Simulation summary

DFT-r2SCAN predicts that a neutral vacant Fe site (14-fold site) in Fe6Al2B (P-62m) (supercell of 27 atoms) has a near-Fermi-level density of states (DOS, window half-width ≈ 0.4 eV) of 0.479 states/eV per atom, a spin polarisation of the electronic states near the Fermi level of -48.23 %, a cell spin magnetic moment of 41.35 μ_B and a largest local magnetic moment (spin contribution) of 2.712 μ_B.

N12 gives a (0001)-oriented slab of Fe2Co3 (slab thickness ca. 8 Å, Miller indices {111} in the underlying cubic lattice, Mn substitution at the outermost Co positions) a near-Fermi-level density of states (DOS, window half-width ≈ 0.2 eV) of 0.884 states/eV per atom, a spin polarisation of the electronic states near the Fermi level of -46.78 % and a largest local magnetic moment (spin contribution) of 3.638 μ_B.

In the lab, Co (phase not stated) shows a mean surface energy of 2.282 J/m² (high temperature, printed temperature unit doubtful). r²SCAN+rVV10 predicts that Co(0001) (R-3m) (film 14.7 angstroms in thickness) (remark: doubtful: it includes the strain energy of another functional's geometry) has an E_surf of 2.60 J/m2.

MS1 gives Mg2Au3Bi (P4/mmm) a near-Fermi-level density of states (DOS, window half-width ≈ 0.4 eV) of 0.363 states/eV per atom.

DFT-r2SCAN predicts that a neutral Tl vacancy (site 2 of 2) in RbLaTl2I6 (R3) (30-atom cell) has a mean outward relaxation of the nearest neighbours around the defect of 0.061 Å and a maximum host-atom displacement Δr_max of 0.218 Å.

DFT-PBEsol predicts that half-Heusler TiCoAs has a GH of 97.24 GPa, a Young's modulus (Voigt–Reuss–Hill average) of 247.3 GPa, an elastic constant C11 of 303.9 GPa, an elastic constant C12 of 119.1 GPa, an elastic constant C44 of 100.6 GPa and a polycrystalline Poisson's ratio ν (Hill average) of 0.272.

DFT-HSE06 predicts that Sb substituting for Sn (next to 1 Ge and 3 Sn) in SnGe2 (Cm) (1 in 12) has a near-Fermi-level density of states (DOS, window half-width ≈ 0.4 eV) of 0.172 states/eV per atom.

In the lab, undoped CuAlS2 (I-42d) shows a band gap of 3.4 eV. r²SCAN0 predicts that an O atom occupying a S lattice site in CuAu-ordered CuAlS2 (sublattice concentration 1/32) has a calculated largest gap near EF of 3.696 eV and a calculated HOMO-LUMO gap of 3.696 eV.

DFT-r2SCAN gives PdAu4Ag3(1 0 0) (I4/mmm) (film 10.1 angstroms in thickness) a near-Fermi-level density of states (DOS, window half-width ≈ 0.2 eV) of 0.244 states/eV per atom.

DFT-r2SCAN predicts that BeGeSb2(1 1 0) (I-42d) (film 6.2 angstroms in thickness) has an E_surf of 0.81 J/m2.

r²SCAN+SOC gives the (110) surface of PtCuAl (F-43m) (10.2 Å film) a near-Fermi-level density of states (DOS, window half-width ≈ 0.2 eV) of 0.364 states/eV per atom.

DFT-HSE06 gives ScV4Ru5(1 0 1) (P4/mmm) (film 11.8 angstroms in thickness) (remark: doubtful: it includes the strain energy of another functional's geometry) an E_surf of 2.52 J/m2.

DFT-PBEsol predicts that a neutral vacant O site (site 1 of 7) in CaCrP2O7 (P-1) (supercell of 44 atoms) (remark: not the ground state) has a calculated largest gap near EF of 0.925 eV and a calculated HOMO-LUMO gap of 0.925 eV.

DFT (LDA) gives ScZrCoGe2 (C2/m) (remark: doubtful: it includes the strain energy of another functional's geometry) a formation energy from the elements of -0.85 eV atom⁻¹.

DFT-r2SCAN gives Sb substituting for Sn in SrMgAlSn2 (I-4m2) (1 in 10) a length of lattice vector a of 4.514 Å, a c of 13.38 Å, a mean distance between the dopant and its 5 nearest neighbours of 2.966 Å and an atomic volume change ΔΩ/Ω0 of 0.635 %.

DFT-PBEsol predicts that an Ag atom occupying a Rh lattice site in MnRhPt6 (I4/mmm) (sublattice concentration 1/4) (remark: doubtful: the smearing may have much effect on the result) has a spin polarisation of the electronic states near the Fermi level of -0.49 % and a cell spin magnetic moment of 1.045 μ_B.